Simulation summary

PBEsol predicts that a two-dimensional crystal of Bi$_2$S$_3$ (+2% biaxial strain in its plane) has a m$_e$* of 0.14 m_0.

LDA gives a two-dimensional crystal of BiSbI$_6$ (-1% uniaxial strain along a shortest lattice vector) a m$_e$* of 0.31 m_0.

r2SCAN gives rock-salt NaI a m$_e$* of 0.28 m_0.

LDA predicts that BaPbHf$_2$O$_6$ (P4/mmm, no. 123) (-1% biaxial strain in the (001) plane) has a m$_e$* of 0.79 m_0.

PBE gives YGaO$_3$ (I4/mcm, no. 140) a m$_e$* of 0.82 m_0.

PBEsol predicts that Ba$_2$BiTaO$_6$ (R-3, no. 148) (+1% biaxial strain in the (0001) plane) has a m$_e$* of 0.47 m_0.

PBEsol gives Cd$_4$Se$_3$Te (Cm, no. 8) (remark: doubtful: the gap is so narrow that the bands may be inverted) a m$_e$* of 0.04 m_0.

vdW-DF predicts that LuIn$_2$GaO$_6$ (R3, no. 146) has a m$_e$* of 0.21 m_0.

PBE predicts that SnSi$_3$O$_8$ (Cmmm, no. 65) has a m$_e$* of 0.34 m_0.

LDA gives RbFeCl4 (P4/mmm) (remark: doubtful: the gap is so narrow that the bands may be inverted) a m$_e$* of 3.15 m_0.

PBE+D3 gives CaGa$_4$O$_7$ (C2/c, no. 15) (-1% biaxial strain in the (001) plane) a m$_e$* of 0.36 m_0.

PBE predicts that BaSrZr$_2$O$_6$ (Cmcm, no. 63) (+1.6% biaxial strain in the (001) plane, other dimensions held) has a m$_e$* of 0.62 m_0.